Calculated properties

polar orthorhombic (Pca21) ZrO2 with La on 6.25% of the cation sites, compensating vacancies on 1.56% of the O sites and uncompensated vacancies on 3.12% of the O sites, stress-free, one quasi-random Zr30La2O61 cell, single domain, axis 1 the long one and 3 along the polarization as counted from fluorite by hybrid DFT (HSE06) (remark: not checked against measurements) => piezoelectric coefficient e33 -1.54 C/m², piezoelectric coefficient e31 -1.73 C/m², piezoelectric coefficient e32 -1.73 C/m², piezoelectric coefficient e15 -0.28 C/m², piezoelectric coefficient e24 0.53 C/m²
cation-deficient wurtzite AlN with 2.08% of cation sites vacant to compensate Si on 6.25% of cation sites, (0001) film at -3% biaxial strain, one quasi-random Al44Si3N48 cell, single domain by r2SCAN+rVV10 (remark: not checked against measurements) => piezoelectric coefficient e33 1.03 C/m², piezoelectric coefficient e31 -0.75 C/m², piezoelectric coefficient e15 -0.54 C/m², piezoelectric modulus e31,f of a laterally clamped film -1.00 C/m²